DFT results

| Formula | Symmetry | System | experiment | Method | Remark | Result |
|---|---|---|---|---|---|---|
| HfZr₃N₄ | No. 47 | - | - | DFT (PBEsol) | - | cell length a 3.204 angstrom; unit-cell edge length b 4.542 angstrom; lattice parameter c 6.430 angstrom; D_calc 9.018 g/cm^3; mean nearest-neighbour distance 2.256 angstrom |
| CaVO₂ | No. 166 | - | - | DFT (r2SCAN) | not the ground state | cell length a 3.262 angstrom; lattice parameter c 15.17 angstrom; D_calc 4.385 g/cm^3; mean nearest-neighbour distance 2.232 angstrom |
| GeSi2 | Imma | at 6 GPa | - | DFT (r2SCAN) | - | cell length a 3.821 angstrom; unit-cell edge length b 11.46 angstrom; lattice parameter c 5.401 angstrom; D_calc 3.617 g/cm^3; mean nearest-neighbour distance 2.324 angstrom; shortest Ge–neighbor distance in the first coordination shell 2.354 angstrom |
| Sr2Al3Ge | Pmm2 | - | - | DFT (r2SCAN) | - | cell length a 4.408 angstrom; unit-cell edge length b 4.818 angstrom; lattice parameter c 7.608 angstrom; D_calc 3.379 g/cm^3; mean nearest-neighbour distance 2.845 angstrom |
| Y₂NBi | No. 129 | - | - | DFT (r2SCAN) | - | cell length a 4.547 angstrom; lattice parameter c 9.062 angstrom; D_calc 7.105 g/cm^3; mean nearest-neighbour distance 2.502 angstrom; shortest Bi–neighbor distance in the first coordination shell 3.216 angstrom; maximum first-shell bond length around bismuth 3.865 angstrom |
| Mn₂P | No. 140 | - | Mn2P (phase not stated): density 6.32 g/cm³ (hexagonal) | DFT (r2SCAN) | - | cell length a 5.139 angstrom; lattice parameter c 4.807 angstrom; D_calc 7.370 g/cm^3; mean nearest-neighbour distance 2.264 angstrom; shortest P–neighbor distance in the first coordination shell 2.264 angstrom; maximum first-shell bond length around phosphorus 2.403 angstrom |
| Mo₃S₃SeTe₂ | No. 8 | - | - | r²SCAN+D3(BJ) | - | cell length a 5.724 angstrom; unit-cell edge length b 9.896 angstrom; lattice parameter c 6.864 angstrom; D_calc 6.331 g/cm^3; mean nearest-neighbour distance 2.484 angstrom; lattice parameter β (conventional cell) 104.3 deg |
| ScNbO₄ | No. 36 | +2.4% equibiaxial strain in (001) | - | hybrid DFT (HSE06) | - | cell length a 3.764 angstrom; unit-cell edge length b 16.26 angstrom; lattice parameter c 5.135 angstrom; D_calc 4.266 g/cm^3; mean nearest-neighbour distance 1.930 angstrom; maximum first-shell bond length around oxygen 2.294 angstrom |
| In₂SnBi₂ | No. 12 | +0.5% equibiaxial strain in (100) | - | DFT (r2SCAN) | - | cell length a 9.109 angstrom; unit-cell edge length b 5.966 angstrom; lattice parameter c 11.61 angstrom; D_calc 8.533 g/cm^3; mean nearest-neighbour distance 3.182 angstrom; shortest Sn–neighbor distance in the first coordination shell 3.105 angstrom |
| HfCu2 | P6/mmm | +2.25% biaxial strain in the (0001) plane | - | DFT (r2SCAN) | - | cell length a 4.319 angstrom; lattice parameter c 2.797 angstrom; D_calc 11.23 g/cm^3; mean nearest-neighbour distance 2.595 angstrom; shortest Cu–neighbor distance in the first coordination shell 2.494 angstrom; maximum first-shell bond length around copper 2.494 angstrom |
| Cs₃RbAu₂P₂ | No. 6 | +1.5% equibiaxial strain in (001) | - | DFT (r2SCAN) | - | cell length a 6.594 angstrom; unit-cell edge length b 6.746 angstrom; lattice parameter c 6.640 angstrom; D_calc 5.625 g/cm^3; mean nearest-neighbour distance 3.006 angstrom; shortest P–neighbor distance in the first coordination shell 2.400 angstrom |
| BaIBr | Pnma | - | BaIBr (Pnma): density 5.2 g/cm³ (single crystal, Eu-doped) | DFT (r2SCAN) | - | cell length a 8.784 angstrom; unit-cell edge length b 5.109 angstrom; lattice parameter c 10.15 angstrom; D_calc 5.019 g/cm^3; mean nearest-neighbour distance 3.416 angstrom; average bond length from Ba to its 9 closest atoms 3.531 angstrom |